Simulation summary

Ta3V2Mo3 (Immm), (010) surface, 6.7 Å film
functional: PBEsol
work function: 4.83 eV

UB2O6, Si_{B} center in a sheet, on 1 of 6 sublattice sites
functional: PBEsol
work function: 4.91 eV

GaPtCoTi (I-4m2), (100) surface, 9.6 Å thick film
functional: HSE06
work function: 4.27 eV

Al2RhNb, slab model of the (110) surface, slab thickness of about 8 Å, indexed in the ordered cell, Al atoms nearest the surface replaced with Cu
functional: HSE06
work function: 4.24 eV

Zn2Mg3Sr4 (C2/m), (110) surface, 4.3 Å thick film
functional: PBEsol
work function: 2.59 eV

Cu3Ge (Pm-3m), (111) surface, 14.8 Å thick film
functional: r2SCAN
work function: 4.78 eV
measured: Cu3Ge (Pmmn): work function 4.47 eV (epitaxial film on sapphire, average value, Kelvin probe force microscopy)

TaZr2S6 (C2/m), ultrathin sheet, 1-layer slab
functional: vdW-DF-C09
remark: doubtful
work function: 5.43 eV

Ru5Zr4Y (P4/mmm), (110) surface, 9.2 Å thick film
functional: r2SCAN
work function: 4.11 eV

SrO4Cl2, neutral V_{Sr} center in a sheet, 28 atoms per supercell
functional: r2SCAN
work function: 4.77 eV

CuNi (R-3m), (10-11) surface, 4.3 Å thick film
functional: PBEsol
work function: 4.94 eV

Co3AuSn2 (P-3m1), (10-10) surface, 11.2 Å film
functional: r2SCAN+rVV10
work function: 4.48 eV

Hf2Si (P-62m), (10-10) surface, 12.5 Å thick film
functional: HSEsol
work function: 3.92 eV

Zr2InAl (Pmmm), (110) surface, 10.0 Å film
functional: r2SCAN
work function: 4.14 eV

Mo3Ti4 (R-3m), (0001) surface, 12.8 Å thick film
functional: HSE06
work function: 4.00 eV

PtScMg, slab model of the (001) surface, slab thickness of about 8 Å, indexed in the ordered cell, Sc atoms nearest the surface replaced with Ti
functional: PBEsol
work function: 4.04 eV

AlLaSi2 (P-3m1), (11-20) surface, 4.2 Å thick film
functional: HSE06
work function: 3.81 eV

NiPdCo3 (R3m), (11-20) surface, 5.1 Å thick film
functional: r2SCAN
work function: 4.46 eV

Al2CoRu2 (I4/mmm), (101) surface, 9.0 Å thick film
functional: r2SCAN
work function: 4.02 eV

MoWZn2N4 (P-6m2), (11-20) surface, 4.3 Å thick film
functional: r2SCAN+SOC
work function: 4.14 eV

CaRu2GeAs (I4mm), (100) surface, 8.4 Å film
functional: r2SCAN+rVV10
work function: 4.28 eV

Pt2Co (I4/mmm), (110) surface, 9.6 Å thick film
functional: GAM
work function: 5.00 eV

ordered ScTe0.5Se0.5 (P-6m2), (11-20) surface, 3.9 Å thick film
functional: WC
work function: 3.54 eV

Ti3B4 (Immm), (010) surface, 4.8 Å thick film
functional: PBEsol
work function: 4.37 eV

HfZr3Sb2P2 (P3m1), (11-20) surface, 9.5 Å film
functional: PBEsol
work function: 4.05 eV

Ag5ZrSc4 (P4/mmm), (101) surface, 9.9 Å thick film
functional: r2SCAN+SOC
work function: 3.55 eV

TiMo3, (010) film, about 9 Å thick ({110} on the underlying cubic axes)
functional: PBEsol
work function: 4.58 eV

Pd4Au2Cu5 (C2/m), (001) surface, 11.6 Å film
functional: LDA
work function: 4.75 eV

AlZnPdRh (P4mm), (110) surface, 8.5 Å thick film
functional: HSE12s
work function: 4.72 eV

NbIrCuAl (F-43m), (110) surface, 6.5 Å film
functional: LDA
work function: 4.58 eV

TiMg (P4/nmm), (101) surface, 8.2 Å thick film
functional: r2SCAN
work function: 3.60 eV

BiSn2Sr2, slab model of the (110) surface, slab thickness of about 9 Å, indexed in the ordered cell, Sn atoms nearest the surface replaced with In
functional: HSE06
work function: 3.07 eV

CoMo2Ti3 (P4/mmm), (110) surface, 8.7 Å thick film
functional: r2SCAN
remark: doubtful
work function: 4.38 eV